Computed values

r²SCAN run on wurtzite zinc monoselenide [P6_3mc] finished: largest longitudinal e = 0.05 C/m², largest longitudinal d = 0.7 pC/N, largest shear d = 1.6 pC/N, size of hydrostatic d = 0.6 pC/N, largest longitudinal g = 9.1 mV m/N, largest thickness coupling k2 = 0.0 %
r²SCAN run on KTbP4O12 [P2_1] finished: largest longitudinal e = 0.34 C/m², largest longitudinal d = 4.7 pC/N, largest shear d = 6.9 pC/N, size of hydrostatic d = 3.4 pC/N, largest longitudinal g = 69.0 mV m/N, largest thickness coupling k2 = 1.7 %
r2SCAN+U and HSE06 run on BaMn(SO4)2 [P321] finished: largest longitudinal e = 0.14 C/m², largest longitudinal d = 2.1 pC/N, largest shear d = 4.5 pC/N, size of hydrostatic d = 0.0 pC/N, largest longitudinal g = 29.6 mV m/N, largest thickness coupling k2 = 0.5 %
r²SCAN run on TaTeO5 [P1] finished: largest longitudinal e = 1.91 C/m², largest longitudinal d = 12.9 pC/N, largest shear d = 17.7 pC/N, size of hydrostatic d = 7.3 pC/N, largest longitudinal g = 53.1 mV m/N, largest thickness coupling k2 = 6.2 %
r²SCAN run on samarium triformate (Sm(HCO2)3) [R3m] finished: largest longitudinal e = 0.37 C/m², largest longitudinal d = 5.1 pC/N, largest shear d = 9.9 pC/N, size of hydrostatic d = 2.2 pC/N, largest longitudinal g = 79.2 mV m/N, largest thickness coupling k2 = 1.8 %
r2SCAN+U and HSE06 run on CuFeAlO4 [P21] finished: largest longitudinal e = 0.08 C/m², largest longitudinal d = 0.5 pC/N, largest shear d = 1.7 pC/N, size of hydrostatic d = 0.2 pC/N, largest longitudinal g = 5.3 mV m/N, largest thickness coupling k2 = 0.0 %
r²SCAN run on RbVO2(SO4) [P2_12_12_1] finished: largest longitudinal e = 0.03 C/m², largest longitudinal d = 1.1 pC/N, largest shear d = 5.2 pC/N, size of hydrostatic d = 0.0 pC/N, largest longitudinal g = 13.8 mV m/N, largest thickness coupling k2 = 0.0 %
r²SCAN run on La4Ga6O15 [Ima2] finished: largest longitudinal e = 0.70 C/m², largest longitudinal d = 10.2 pC/N, largest shear d = 25.8 pC/N, size of hydrostatic d = 1.0 pC/N, largest longitudinal g = 51.0 mV m/N, largest thickness coupling k2 = 1.3 %
PBEsol+U run on MnRhSnO6 [P4_2nm] finished: largest longitudinal e = 0.07 C/m², largest longitudinal d = 0.3 pC/N, largest shear d = 0.5 pC/N, size of hydrostatic d = 0.3 pC/N, largest longitudinal g = 1.4 mV m/N, largest thickness coupling k2 = 0.0 %
r2SCAN and HSE06 run on ZnNiCr4S8 [F-43m] finished: largest longitudinal e = 0.24 C/m², largest longitudinal d = 2.8 pC/N, largest shear d = 4.8 pC/N, size of hydrostatic d = 0.0 pC/N, largest longitudinal g = 27.2 mV m/N, largest thickness coupling k2 = 0.4 %
r²SCAN run on ScGeTaO6 [P42nm] finished: largest longitudinal e = 0.85 C/m², largest longitudinal d = 3.0 pC/N, largest shear d = 6.5 pC/N, size of hydrostatic d = 2.6 pC/N, largest longitudinal g = 14.0 mV m/N, largest thickness coupling k2 = 0.9 %
r²SCAN run on CuZnGaSe3 [Cm] finished: largest longitudinal e = 0.09 C/m², largest longitudinal d = 1.1 pC/N, largest shear d = 2.0 pC/N, size of hydrostatic d = 0.4 pC/N, largest longitudinal g = 10.7 mV m/N, largest thickness coupling k2 = 0.1 %
r2SCAN+rVV10 and r2SCAN run on InSe3 [P1] finished: largest longitudinal e = 0.63 C/m², largest longitudinal d = 36.5 pC/N, largest shear d = 71.8 pC/N, size of hydrostatic d = 15.8 pC/N, largest longitudinal g = 275 mV m/N, largest thickness coupling k2 = 11.6 %
r²SCAN run on calcium lanthanum sulphide (CaLa2S4) [I-42d] finished: largest longitudinal e = 0.43 C/m², largest longitudinal d = 7.2 pC/N, largest shear d = 15.0 pC/N, size of hydrostatic d = 0.0 pC/N, largest longitudinal g = 37.9 mV m/N, largest thickness coupling k2 = 0.9 %
r²SCAN run on Be2GeSiAs4 [I-4] finished: largest longitudinal e = 0.18 C/m², largest longitudinal d = 1.2 pC/N, largest shear d = 2.2 pC/N, size of hydrostatic d = 0.0 pC/N, largest longitudinal g = 12.0 mV m/N, largest thickness coupling k2 = 0.2 %
r2SCAN+U and HSE06 run on CaFeV(P2O7)2 [P1] finished: largest longitudinal e = 1.05 C/m², largest longitudinal d = 10.9 pC/N, largest shear d = 14.4 pC/N, size of hydrostatic d = 9.0 pC/N, largest longitudinal g = 117 mV m/N, largest thickness coupling k2 = 10.8 %